DFT results

Within MS-B86bl, the (100) surface of orthorhombic CrIr₂Rh (Ama2, No. 40) (8.5 Å thin film) is found to have a WF of 5.00 eV.

Copper-site mercury (Hg_Cu) in 2H-ScCuO₂ (P6₃/mmc, No. 194) (1 in every 8 substituted) was studied in hybrid DFT (HSE06), where its calculated largest energy gap near the Fermi level equals 1.089 eV, its calculated highest occupied to lowest unoccupied eigenvalue gap equals 0.866 eV, its total spin magnetic moment of the cell equals 1 μB and its largest on-site spin moment equals 0.147 μB. When undoped ScCuO2 (phase not stated) is measured, the optical gap is 3.3 eV.

The (10-10) surface of hexagonal BaO (barium oxide) (P6₃/mmc, No. 194) (11.7 Å thin film) was studied in DFT (r2SCAN), where its CBM depth below vacuum equals 0.82 eV. Experimentally, BaO (Fm-3m) has an electron affinity of 1.3 eV.

Within DFT-PBEsol, cobalt-site iron (Fe_Co) (12-fold site) in tetragonal GdCo₉Si₂ (I4₁/amd, No. 141) (1 in every 18 substituted) is found to have a lattice parameter a of 9.550 Å, a lattice parameter c of 6.199 Å, a mean dopant–neighbour distance over the 12 closest atoms of 2.567 Å and a relative variation of the volume per atom of 0.483 %.

Within hybrid DFT (HSE06), the (010) surface of monoclinic BaScAuSe₃ (P2₁/m, No. 11) (6.1 Å thin film) is found to have a calculated band gap of 1.84 eV.

Within DFT-PBEsol, V substituting for Pt in Ti3Pt (Pm-3n) (1 in 8) is found to have a D(E) averaged from about 0.4 eV below to about 0.4 eV above EF of 1.288 states/eV per atom.

Within HSE12, the (11-20) surface of trigonal Ba₆NiCu (P-31c, No. 163) (7.6 Å thin film) (remark: doubtful: it includes the strain energy of another functional's geometry) is found to have an E_surf of 0.40 J/m2.

Neutral interstitial lanthanum (Laᵢ) in tetragonal LaZr₂NbO₈ (I-4, No. 82) (24-atom supercell, referenced to the pure elements) was studied in DFT (r2SCAN) (remark: doubtful), where its E_f equals 3.66 eV.